NdPt2Ge2 (I4/mmm): calculated and measured properties

Lattice constant c
- measured: 9.865 Å (CeAl2Ga2 type)
- calculated, DFT-PBEsol: 10.24 Å

Lattice constant a
- measured: 4.38 Å (CeAl2Ga2 type)
- calculated, DFT-PBEsol: 4.269 Å